Calculated properties

LC-ωPBE-D3(BJ)/SMD//B3LYP-D4 gives the aqueous cleavage of the Si-H bond of SiH-H on an edge of a ten-atom cage cut from silicon and capped with H, as on a (100) face (a cluster model of silicon) by HF2⁻ (3 further explicit waters, etchant at 1 mol/L, associative path) (remark: this method missed its lab check; the change with temperature is unreliable) a log10 of the Eyring rate per bond in s⁻¹ (80 °C, 1 mol/L of etchant) of -1.2.

PBE0-D3(BJ)/SMD//B3LYP-D4 predicts that the aqueous oxidation of the Si-Ge bond of SiH2(GeH3)-GeH3 (a cluster model of SiGe) by Cl2 (3 further explicit waters, etchant at 1 mol/L, one-step oxidation) (remark: this method missed its lab check; the change with temperature is unreliable; ωB97M-V's barriers for Ge and SiGe are far above those from measured etch rates) has a log10 of the Eyring rate per bond in s⁻¹ (80 °C, 1 mol/L of etchant) of -0.1.

LC-ωPBE-D3(BJ)/SMD//B3LYP-D4 predicts that the aqueous Si(OH)3-OSi(OH)2F + HF + H3O⁺ reaction (Si–O cleavage, SiO2 cluster model) (explicit solvation by 3 extra waters, 1 molar etchant in preassociated form, associative channel) (remark: this method missed its lab check; the change with temperature is unreliable; a lower path may exist) has a log10 of the Eyring rate per bond in s⁻¹ (80 °C, 1 mol/L of preassociated etchant) of 1.2.

r2SCAN-D4/SMD//B3LYP-D4 gives the aqueous cleavage of the Al-O bond of AlF2(H2O)-OAl(OH)2(H2O) (a cluster model of Al2O3) by OH⁻ (3 further explicit waters, etchant at 1 mol/L, hydrolysis) (remark: this method missed its lab check; the change with temperature is unreliable; the metal has fewer neighbors than in many solids, so may react far more easily than its film; the metal may hold too few waters; ωB97M-V's barriers on metals are below measured ones; forms with a further bridge, which can be much lower, were left out) a log10 of the Eyring rate per bond in s⁻¹ (80 °C, 1 mol/L of etchant) of 9.8.